DFT results

| Crystal | Symmetry | Case | Method | Remark | Result | experimental value |
|---|---|---|---|---|---|---|
| Hf2Zr2VN5 | R-3m | B substituting for N (next to 3 Hf and 3 Zr), 1 in 20 | DFT-PBEsol | doubtful: the cells may differ in a second way, such as a distortion that only some of them made, so their differences needn't come from the stated change | ΔE_sub 2.4 eV | - |
| ZnSe | Pmmn | (0 1 0) surface, film thickness 6.1 Å | WC | - | CBM depth below vacuum 3.9 eV | ZnSe (F-43m): electron affinity = 4.09 eV (approximate value) |
| 4Hb-TaS2 | P6_3/mmc | Sn on the Ta site (site 2 of 2), 1/12 substitution | HSE06+D3(BJ) | - | ΔE_sub 4.5 eV | - |
| FeMn2S4 | Cm | neutral Mn vacancy (4-fold site), supercell of 28 atoms | DFT-HSE06 | - | density of states N(E) averaged over approximately EF ± 0.4 eV 0.160 states/eV per atom; spin polarisation in the vicinity of the Fermi level 21.03 %; net spin magnetization integrated over the cell 1.963 Bohr magnetons; largest local magnetic moment (spin contribution) 4.166 Bohr magnetons | - |